calcium peroxide in #139 | r2SCAN meta-GGA | formation energy: -2.08 eV/atom [observed: formation enthalpy = -659 kJ/mol (tetragonal)]